Relaxed structures from a DFT study of CHCHCCHCHCHCCH adsorbed on Rh(100)

They can include metastable forms and reference structures, such as a clean host or a free molecule. Learned potentials proposed many of the starting structures, and made any amorphous part.

A slab (C8H6Rh80), relaxed in rev-vdW-DF2 with the first 48 atoms held:
94
Lattice="10.7803 0 0 0 10.7803 0 0 0 22.5" pbc="T T F"
Rh 0 0 6
Rh 2.695 0 6
Rh 5.39 0 6
Rh 8.085 0 6
Rh 0 2.695 6
Rh 2.695 2.695 6
Rh 5.39 2.695 6
Rh 8.085 2.695 6
Rh 0 5.39 6
Rh 2.695 5.39 6
Rh 5.39 5.39 6
Rh 8.085 5.39 6
Rh 0 8.085 6
Rh 2.695 8.085 6
Rh 5.39 8.085 6
Rh 8.085 8.085 6
Rh 1.347 1.347 7.906
Rh 4.043 1.347 7.906
Rh 6.738 1.347 7.906
Rh 9.433 1.347 7.906
Rh 1.347 4.043 7.906
Rh 4.043 4.043 7.906
Rh 6.738 4.043 7.906
Rh 9.433 4.043 7.906
Rh 1.347 6.738 7.906
Rh 4.043 6.738 7.906
Rh 6.738 6.738 7.906
Rh 9.433 6.738 7.906
Rh 1.347 9.433 7.906
Rh 4.043 9.433 7.906
Rh 6.738 9.433 7.906
Rh 9.433 9.433 7.906
Rh 0 0 9.811
Rh 2.695 0 9.811
Rh 5.39 0 9.811
Rh 8.085 0 9.811
Rh 0 2.695 9.811
Rh 2.695 2.695 9.811
Rh 5.39 2.695 9.811
Rh 8.085 2.695 9.811
Rh 0 5.39 9.811
Rh 2.695 5.39 9.811
Rh 5.39 5.39 9.811
Rh 8.085 5.39 9.811
Rh 0 8.085 9.811
Rh 2.695 8.085 9.811
Rh 5.39 8.085 9.811
Rh 8.085 8.085 9.811
Rh 4.03 1.333 11.741
Rh 9.433 1.343 11.728
Rh 1.352 1.356 11.736
Rh 6.733 1.354 11.726
Rh 1.353 4.049 11.737
Rh 4.055 4.04 11.726
Rh 6.741 4.035 11.739
Rh 9.452 4.027 11.745
Rh 1.338 6.742 11.718
Rh 4.056 6.739 11.713
Rh 6.748 6.735 11.722
Rh 9.439 6.743 11.74
Rh 1.338 9.441 11.729
Rh 4.037 9.447 11.728
Rh 6.727 9.436 11.738
Rh 9.424 9.419 11.731
Rh 8.061 0.003 13.54
Rh 2.715 5.394 13.519
Rh 5.402 5.403 13.547
Rh 10.777 5.414 13.549
Rh 10.688 0.009 13.582
Rh 2.736 2.726 13.617
Rh 5.386 2.683 13.553
Rh 8.083 2.689 13.556
Rh 8.09 5.394 13.55
Rh 2.696 8.005 13.569
Rh 5.394 8.105 13.628
Rh 8.085 8.076 13.555
Rh 5.37 10.769 13.649
Rh 10.753 2.734 13.69
Rh 0.037 8.093 13.662
Rh 2.672 0.059 13.815
C 3.296 9.354 15.055
C 4.72 9.44 15.075
C 1.158 0.355 15.17
C 1.479 2.852 15.168
C 0.791 1.691 15.601
C 2.375 8.428 15.638
C 0.412 9.999 15.631
C 0.929 8.646 15.656
H 1.469 3.747 15.804
H 5.28 9.45 16.025
H 10.289 10.177 16.229
H 2.76 7.603 16.25
H 0.361 7.933 16.263
H 0.089 1.766 16.446

A slab (C8H6Rh80), relaxed in rev-vdW-DF2 with the first 48 atoms held:
94
Lattice="10.7803 0 0 0 10.7803 0 0 0 22.5" pbc="T T F"
Rh 0 0 6
Rh 2.695 0 6
Rh 5.39 0 6
Rh 8.085 0 6
Rh 0 2.695 6
Rh 2.695 2.695 6
Rh 5.39 2.695 6
Rh 8.085 2.695 6
Rh 0 5.39 6
Rh 2.695 5.39 6
Rh 5.39 5.39 6
Rh 8.085 5.39 6
Rh 0 8.085 6
Rh 2.695 8.085 6
Rh 5.39 8.085 6
Rh 8.085 8.085 6
Rh 1.347 1.347 7.906
Rh 4.043 1.347 7.906
Rh 6.738 1.347 7.906
Rh 9.433 1.347 7.906
Rh 1.347 4.043 7.906
Rh 4.043 4.043 7.906
Rh 6.738 4.043 7.906
Rh 9.433 4.043 7.906
Rh 1.347 6.738 7.906
Rh 4.043 6.738 7.906
Rh 6.738 6.738 7.906
Rh 9.433 6.738 7.906
Rh 1.347 9.433 7.906
Rh 4.043 9.433 7.906
Rh 6.738 9.433 7.906
Rh 9.433 9.433 7.906
Rh 0 0 9.811
Rh 2.695 0 9.811
Rh 5.39 0 9.811
Rh 8.085 0 9.811
Rh 0 2.695 9.811
Rh 2.695 2.695 9.811
Rh 5.39 2.695 9.811
Rh 8.085 2.695 9.811
Rh 0 5.39 9.811
Rh 2.695 5.39 9.811
Rh 5.39 5.39 9.811
Rh 8.085 5.39 9.811
Rh 0 8.085 9.811
Rh 2.695 8.085 9.811
Rh 5.39 8.085 9.811
Rh 8.085 8.085 9.811
Rh 1.342 1.335 11.729
Rh 9.432 1.332 11.738
Rh 4.046 1.356 11.719
Rh 6.755 1.366 11.746
Rh 6.712 4.035 11.718
Rh 9.449 4.029 11.703
Rh 4.045 6.722 11.749
Rh 9.463 6.749 11.698
Rh 6.718 6.752 11.71
Rh 1.337 9.428 11.729
Rh 4.04 9.422 11.724
Rh 6.733 9.447 11.721
Rh 1.339 4.045 11.751
Rh 4.043 4.059 11.75
Rh 1.343 6.726 11.754
Rh 9.422 9.415 11.755
Rh 5.379 0.008 13.545
Rh 2.695 2.686 13.544
Rh 8.137 5.405 13.495
Rh 2.692 10.777 13.546
Rh 8.072 0 13.556
Rh 5.352 2.677 13.551
Rh 10.764 2.692 13.6
Rh 2.709 5.387 13.579
Rh 10.766 8.031 13.639
Rh 2.684 8.087 13.551
Rh 5.346 8.11 13.551
Rh 0.005 10.761 13.558
Rh 8.043 2.666 13.695
Rh 7.998 8.12 13.669
Rh 5.442 5.397 13.757
Rh 0.005 5.343 13.855
C 8.625 6.712 15.003
C 7.788 4.209 15.052
C 10.033 6.814 15.133
C 10.291 3.853 15.213
C 6.489 4.679 15.54
C 8.924 3.563 15.623
C 7.392 7.082 15.621
C 6.274 6.113 15.679
H 0.27 3.674 15.994
H 5.854 4.012 16.14
H 10.503 6.935 16.123
H 5.431 6.417 16.306
H 7.363 7.888 16.366
H 8.79 2.957 16.532
